Simulation summary

HSE12s gives BeCaSi (#216) a calculated VBM–CBM gap of 0.98 eV.
DFT-r2SCAN predicts that Ag3Se2Te4Tl3 (#12) has a calculated VBM–CBM gap of 0.00 eV.
DFT-PBEsol gives AgAuInY3 (#139) a calculated VBM–CBM gap of 0.00 eV.
HISS gives O12Pb3Sr4Zr (#2) ((010) in-plane biaxial strain of -0.8%) a calculated VBM–CBM gap of 2.85 eV.